Simulation summary

With r²SCAN+D3(BJ)-ATM, we obtain for neutral interstitial yttrium (Y$_\text{i}$) in tetragonal PtYCa$_{2}$Sr [P4/mmm] (periodic cell with 30 atoms) (remark: doubtful: the cell, or its vacuum, may be too small for this result) a density of states N(E) averaged over approximately E$_{F}$ ± 0.4 eV of 0.972 states/eV per atom. Calculations on tetragonal TaTi$_{4}$C$_{4}$ [I4/m] with DFT (r2SCAN) yield a density of states N(E) averaged over approximately E$_{F}$ ± 0.4 eV of 0.352 states/eV per atom. Calculations on a silicon-for-gallium substitution (Si$_\text{Ga}$) (4-fold site) in orthorhombic Ga$_{3}$Ir$_{4}$TaCa$_{2}$ [C222] (on 1 of 9 sublattice sites) with DFT (PBEsol) (remark: doubtful: it relaxed to a cell whose proportions differ from the given one's by over 8%) yield a density of states N(E) averaged over approximately E$_{F}$ ± 0.4 eV of 0.503 states/eV per atom. With DFT (r2SCAN), we obtain for TiCu5Ag3 [Imm2] a density of states N(E) averaged over approximately E$_{F}$ ± 0.4 eV of 0.638 states/eV per atom. With LAK, we obtain for monoclinic Ni$_{2}$Y$_{2}$Si [C2/m] a density of states N(E) averaged over approximately E$_{F}$ ± 0.4 eV of 0.631 states/eV per atom. With rVV10, we obtain for L21 AlRu$_{2}$Nb a density of states N(E) averaged over approximately E$_{F}$ ± 0.4 eV of 0.124 states/eV per atom. Calculations on a gallium-for-silicon substitution (Ga$_\text{Si}$) in monoclinic Pd$_{4}$Zr$_{3}$Ge$_{2}$Si$_{2}$ [C2/m] (on 1 of 6 sublattice sites) with DFT (r2SCAN) yield a density of states N(E) averaged over approximately E$_{F}$ ± 0.4 eV of 0.355 states/eV per atom. Calculations on a platinum-for-gold substitution (Pt$_\text{Au}$) (next to 11 Au and 1 Ti) in tetragonal Au$_{8}$Ti [I4/mmm] (on 1 of 24 sublattice sites) with optB88-vdW yield a density of states N(E) averaged over approximately E$_{F}$ ± 0.4 eV of 0.711 states/eV per atom. With DFT (PBEsol), we obtain for a cobalt-for-nickel substitution (Co$_\text{Ni}$) in trigonal Ni$_{6}$ScSi$_{6}$ [P$\bar{3}$1m] (on 1 of 18 sublattice sites) a density of states N(E) averaged over approximately E$_{F}$ ± 0.4 eV of 0.553 states/eV per atom. Calculations on a neutral P vacancy (site 1 of 2) in Mn3FeP2 [Pmc21] (24-atom cell) with DFT (PBEsol) (remark: doubtful) yield a density of states N(E) averaged over approximately E$_{F}$ ± 0.4 eV of 0.866 states/eV per atom, a near-E$_{F}$ spin polarization of 5.87 %, a net spin magnetic moment per cell of 3.297 Bohr magnetons and a largest local magnetic moment (spin contribution) of 2.834 Bohr magnetons. With TASK, we obtain for a zirconium-for-copper substitution (Zr$_\text{Cu}$) in orthorhombic CuCa$_{2}$O$_{3}$ [Immm] (with 20% zirconium) a density of states N(E) averaged over approximately E$_{F}$ ± 0.4 eV of 0.241 states/eV per atom. With AM05, we obtain for a tin-for-palladium substitution (Sn$_\text{Pd}$) in B2 AlPd (on 1 of 16 sublattice sites) a density of states N(E) averaged over approximately E$_{F}$ ± 0.4 eV of 0.292 states/eV per atom. Calculations on a vanadium-for-platinum substitution in damiaoite (In$_{2}$Pt) (on 1 of 8 sublattice sites) with DFT (LDA) yield a density of states N(E) averaged over approximately E$_{F}$ ± 0.4 eV of 0.474 states/eV per atom, a near-E$_{F}$ spin polarization of 4.52 %, a net spin magnetic moment per cell of 2.242 Bohr magnetons and a largest local magnetic moment (spin contribution) of 1.837 Bohr magnetons. With optPBE-vdW, we obtain for tetragonal In$_{12}$MgCa$_{3}$ [P4/mmm] (remark: doubtful) a density of states N(E) averaged over approximately E$_{F}$ ± 0.4 eV of 0.497 states/eV per atom. Calculations on a tungsten-for-molybdenum substitution (W$_\text{Mo}$) (next to 4 S and 2 Se) in orthorhombic ReMo$_{3}$S$_{4}$Se$_{4}$ [Imm2] (on 1 of 6 sublattice sites) with r²SCAN+rVV10 (remark: doubtful: the average over energy may be far from the value at the Fermi level itself, and can even change the other way) yield a density of states N(E) averaged over approximately E$_{F}$ ± 0.4 eV of 0.225 states/eV per atom. Calculations on Cu6As2PS7 [P1] (close pair) with WC yield a density of states N(E) averaged over approximately E$_{F}$ ± 0.4 eV of 0.300 states/eV per atom. With r²SCAN+D3(BJ), we obtain for an arsenic-for-tellurium substitution (As$_\text{Te}$) (site 1 of 2) in trigonal SnHf$_{4}$Se$_{8}$Te$_{2}$ [P3m1] (on 1 of 6 sublattice sites) a density of states N(E) averaged over approximately E$_{F}$ ± 0.4 eV of 0.109 states/eV per atom. With DFT (r2SCAN), we obtain for a neutral Cu vacancy (site 1 of 5) in ScZrCu10 [Pmmm] (24-atom cell) a density of states N(E) averaged over approximately E$_{F}$ ± 0.4 eV of 0.596 states/eV per atom. With r²SCAN+SOC, we obtain for La3Ir7Cu2 [C2/m] a density of states N(E) averaged over approximately E$_{F}$ ± 0.4 eV of 0.677 states/eV per atom. With WC, we obtain for a zirconium-for-tantalum substitution (Zr$_\text{Ta}$) (site 2 of 4) in trigonal WV$_{5}$Ta$_{4}$C$_{5}$ [P3m1] (with 25% zirconium) a density of states N(E) averaged over approximately E$_{F}$ ± 0.4 eV of 0.550 states/eV per atom. Calculations on orthorhombic Ta$_{2}$TiHfSi$_{2}$ [Fmm2] with SG4 yield a density of states N(E) averaged over approximately E$_{F}$ ± 0.4 eV of 0.532 states/eV per atom and an energy relative to the composition-weighted average of TiTaSi and HfTaSi in their I4/mmm forms of 11.37 meV atom⁻¹. With r²SCAN+SOC, we obtain for Bi substituting for Sn in Zr6IrSn2 [P-62m] (1 in 6) a density of states N(E) averaged over approximately E$_{F}$ ± 0.4 eV of 0.904 states/eV per atom. With SOGGA, we obtain for neutral antisite silver on the gold sublattice (Ag$_\text{Au}$) (next to 1 Ag, 1 Pd and 6 Sn) in trigonal Sn$_{8}$AgAu$_{4}$Pd$_{3}$ [P$\bar{3}$m1] (periodic cell with 48 atoms) a density of states N(E) averaged over approximately E$_{F}$ ± 0.4 eV of 0.376 states/eV per atom. With MS-PBEl, we obtain for a cadmium-for-indium substitution (Cd$_\text{In}$) in tetragonal InPt$_{2}$Pu$_{2}$ [P4/mbm] (on 1 of 6 sublattice sites) (remark: not the ground state) a density of states N(E) averaged over approximately E$_{F}$ ± 0.4 eV of 2.620 states/eV per atom, a near-E$_{F}$ spin polarization of 79.37 %, a net spin magnetic moment per cell of 62.39 Bohr magnetons and a largest local magnetic moment (spin contribution) of 5.071 Bohr magnetons.